Calculated properties

GGA-PBEsol run on Cd₄S₂SeTe (Cm, no. 8), uniaxially strained by +3% along [010] finished: lattice constant a = 15.66 Å, lattice constant b = 4.423 Å, lattice constant c = 7.292 Å, density = 5.336 g/cm³, mean distance to the nearest neighbour = 2.589 Å, shortest distance from Cd to its first shell of neighbours = 2.541 Å
GGA-PBE run on Ti₇NiSi₈ (Cm, no. 8), P = 16 GPa finished: lattice constant a = 9.670 Å, lattice constant b = 7.064 Å, lattice constant c = 6.278 Å, density = 4.790 g/cm³, mean distance to the nearest neighbour = 2.401 Å, shortest distance from Si to its first shell of neighbours = 2.327 Å